transition-state theory on rev-vdW-DF2//r2SCAN+rVV10 gives the reaction C8H11O3Si* + H* → C8H12O3Si at a full inhibitor layer of trimethoxy(phenyl)silane (bound by SiPh(OMe)3 + H* → SiC8H11O2* + CH4O; 2.5 per nm²) on amorphous HfO2 with 6.7 OH/nm² (1.19 nm² periodic slab model) (remark: r2SCAN+rVV10 missed its lab check on layers' densities and losses; an unconfirmed saddle; one patch of a glass that a learned potential made; with estimated vibrations) a forward Arrhenius activation energy at 250 °C of 1.07 eV, a log10(k_f/s⁻¹) at 250 °C of 2.7 and a log10 of the reverse rate constant in s⁻¹ at 250 °C of 8.0.

transition-state theory on rev-vdW-DF2//r2SCAN+rVV10 predicts that the reaction C4H9O3P* + H* → C4H10 + O3P* at a full inhibitor layer of butylphosphonic acid (bound by BuPO3H2 → PC4H10O3* + H*; 2.8 per nm²) on (0001) surface of wurtzite CoO bearing 5.7 bridging OH groups per square nanometre, representing cobalt native oxide (1.40 nm² periodic slab model) (remark: r2SCAN+rVV10 missed its lab check on layers' densities and losses; other bonds change too; this method nearly closes the oxide's gap) has a forward Arrhenius activation energy at 250 °C of 2.74 eV and a log10(k_f/s⁻¹) at 250 °C of -12.5.

transition-state theory on rev-vdW-DF2//r2SCAN+rVV10 gives the reaction C4H12NOSi* + H* → C4H13NOSi at a full inhibitor layer of bis(dimethylamino)dimethylsilane (bound by SiMe2(NMe2)2 + H* → SiC4H12N* + C2H7N; 1.9 per nm²) on native-oxide model for ruthenium consisting of a disordered RuO2 layer on Ru(0001) with 3.8 OH per square nanometre (1.57 nm² periodic slab model) (remark: r2SCAN+rVV10 missed its lab check on layers' densities and losses; its electronic state is in doubt; one patch of a glass that a learned potential made) a forward Arrhenius activation energy at 250 °C of 0.31 eV, a log10(k_f/s⁻¹) at 250 °C of 8.5, a log10 of the reverse rate constant in s⁻¹ at 250 °C of 12.9, an Arrhenius activation energy for desorption of the gaseous product at 250 °C of 1.35 eV and a log10[k_des(product) (s⁻¹)] at 250 °C of 8.4.

transition-state theory on optB88-vdW//r2SCAN+rVV10 predicts that the reaction C4H7O* → C3H7* + CO* at a full inhibitor layer of butanal (bound by butanal → C4H7O* + ½ H2; 6.1 per nm²) on clean cobalt (0001) surface (1.47 nm² periodic slab model) (remark: r2SCAN+rVV10 missed its lab check on layers' densities and losses; with estimated vibrations) has a forward Arrhenius activation energy at 250 °C of 1.14 eV, a log10(k_f/s⁻¹) at 250 °C of 2.6 and a lg(r_f / s⁻¹) per site, reverse reaction excluded, T = 250 °C of 2.6.

transition-state theory on optB88-vdW//r2SCAN+rVV10 gives the reaction C5H9O2* → C4H9* + CO2 at a full inhibitor layer of pivalic acid (bound by tBuCOOH → C5H9O2* + ½ H2; 3.9 per nm²) on clean (100) surface of TiN (1.78 nm² periodic slab model) (remark: r2SCAN+rVV10 missed its lab check on layers' densities and losses; from a constrained structure, not a true saddle; its electronic state is in doubt; the path was followed in a higher electronic state; the saddle may be that of another motion; with estimated vibrations) a forward Arrhenius activation energy at 250 °C of 3.15 eV, a log10(k_f/s⁻¹) at 250 °C of -17.0 and a log10 of the reverse rate constant in s⁻¹ at 250 °C of 5.6.

transition-state theory on r2SCAN+rVV10 predicts that the reaction C6H17N2Si* → CH2* + C5H15N2Si* at a full inhibitor layer of bis(dimethylamino)dimethylsilane (bound by SiMe2(NMe2)2 → SiC6H17N2* + ½ H2; 2.0 per nm²) on clean molybdenum (110) surface (1.54 nm² periodic slab model) (remark: this method missed its lab check on layers' densities and losses; with estimated vibrations) has a forward Arrhenius activation energy at 250 °C of 0.22 eV, a common logarithm of the preexponential factor (in s⁻¹) of the forward rate constant at 250 °C of 12.8, a log10(k_f/s⁻¹) at 250 °C of 10.7 and a lg(r_f / s⁻¹) per site, reverse reaction excluded, T = 250 °C of 10.7.

transition-state theory on optB88-vdW//r2SCAN+rVV10 predicts that the reaction C2H5S* → C2H5* + S* at a full inhibitor layer of diethyl disulfide (bound by Et2S2 → 2 C2H5S*; 2.7 per nm²) on clean tungsten (110) surface (1.48 nm² periodic slab model) (remark: r2SCAN+rVV10 missed its lab check on layers' densities and losses; with estimated vibrations) has a forward Arrhenius activation energy at 250 °C of 0.26 eV, a log10(k_f/s⁻¹) at 250 °C of 10.6 and a lg(r_f / s⁻¹) per site, reverse reaction excluded, T = 250 °C of 10.6.

transition-state theory on r2SCAN+rVV10 predicts that the reaction BuPO3H2* → BuPO3H2 at a full inhibitor layer of butylphosphonic acid (bound by BuPO3H2 + OH* → PC4H10O3* + H2O; 3.4 per nm²) on amorphous MoO3 with 4.1 OH per nm² (a model of molybdenum's native oxide) (1.46 nm² cell) (remark: this method missed its lab check on layers' densities and losses; from a constrained structure, not a true saddle; one patch of a glass that a learned potential made; with estimated vibrations) has a forward Arrhenius activation energy at 250 °C of 1.52 eV, a common logarithm of the preexponential factor (in s⁻¹) of the forward rate constant at 250 °C of 13.5 and a log10(k_f/s⁻¹) at 250 °C of -1.2.

transition-state theory on HSE06-D3(BJ)//r2SCAN+rVV10 gives the reaction C7H5O2* + H* → PhCOOH at a full inhibitor layer of benzoic acid (bound by PhCOOH + OH* → C7H5O2* + H2O; 4.5 per nm²) on amorphous Al2O3 with 7.2 OH per nm² (1.11 nm² cell) (remark: r2SCAN+rVV10 missed its lab check on layers' densities and losses; one patch of a glass that a learned potential made; the saddle may be that of another motion; the slab has a lower form) a forward Arrhenius activation energy at 250 °C of 1.28 eV, a log10(k_f/s⁻¹) at 250 °C of 1.1 and a log10 of the reverse rate constant in s⁻¹ at 250 °C of 11.6.

transition-state theory on optB88-vdW//r2SCAN+rVV10 gives the reaction C4H10O3P* → C4H9O3P + H* at a full inhibitor layer of butylphosphonic acid (bound by BuPO3H2 → PC4H10O3* + ½ H2; 4.8 per nm²) on bare Pt(111) (1.67 nm² cell) (remark: r2SCAN+rVV10 missed its lab check on layers' densities and losses; the reference surface relaxed to a lower form) a forward Arrhenius activation energy at 250 °C of 0.76 eV, a log10(k_f/s⁻¹) at 250 °C of 5.9 and a log10 of the reverse rate constant in s⁻¹ at 250 °C of 11.0.

transition-state theory on r2SCAN+rVV10 predicts that the reaction C5H9O2* → C4H9* + CO2 at a full inhibitor layer of pivalic acid (bound by tBuCOOH → C5H9O2* + ½ H2; 3.4 per nm²) on clean copper (111) surface (1.48 nm² periodic slab model) (remark: this method missed its lab check on layers' densities and losses; with estimated vibrations) has a forward Arrhenius activation energy at 250 °C of 2.71 eV, a common logarithm of the preexponential factor (in s⁻¹) of the forward rate constant at 250 °C of 13.1 and a log10(k_f/s⁻¹) at 250 °C of -12.9.

transition-state theory on r2SCAN+rVV10 predicts that the reaction C4H10N* → C4H9N + H* at a full inhibitor layer of butylamine (bound by BuNH2 → C4H10N* + ½ H2; 2.5 per nm²) on bare Ru(0001) (1.57 nm² cell) (remark: this method missed its lab check on layers' densities and losses) has a forward Arrhenius activation energy at 250 °C of 0.56 eV, a common logarithm of the preexponential factor (in s⁻¹) of the forward rate constant at 250 °C of 13.6, a log10(k_f/s⁻¹) at 250 °C of 8.3, a log10 of the reverse rate constant in s⁻¹ at 250 °C of 6.3, an Arrhenius activation energy for desorption of the gaseous product at 250 °C of 1.70 eV and a log10 of the pre-exponential of the product desorption step in s⁻¹ at 250 °C of 19.2.